Simulation summary

DFT (r2SCAN) run on TaP (I41md), +1% uniaxial strain along [001] finished: strain averaged over the two transverse directions = -0.251 %
hybrid DFT (HSE06) run on WMoS3Se, 2D slab (remark: without LO-TO splitting) finished: highest-frequency Γ mode without LO–TO splitting = 461 1/cm
DFT (r2SCAN) run on Pb3CdSeTe3 (Cm), (001) biaxial strain, ε = +1% finished: distance from Cd to its farthest first-shell neighbor = 3.755 Å, out-of-plane strain ε⊥ for the (001) orientation = -0.938 %
DFT (PBEsol) run on Rb2PbTe2 (Ibam) finished: harmonic mean of the directional hole effective masses = 1.613 m₀
DFT (PBEsol) run on Sr2RuPt3Si4 (P-4m2) finished: E_f = -0.92 eV atom⁻¹
DFT (PBEsol) run on Pt8Cu (I4/mmm) finished: N(E) within ~0.2 eV of EF = 1.288 states/eV per atom, VRH shear modulus G = 85.67 GPa, isotropic Young's modulus in the Voigt–Reuss–Hill (VRH) scheme = 232.9 GPa, second-order elastic constant C11 = 401.9 GPa, second-order elastic constant C12 = 192.2 GPa, second-order elastic constant C13 = 235.7 GPa
evGW0@r2SCAN run on CsLiTeBr4Cl2 (C2) finished: calculated band gap = 4.74 eV
DD-RSH-CAM run on BaH4O2Br2 (C2/m), in the SrH4O2Br2 lattice finished: calculated band gap = 8.43 eV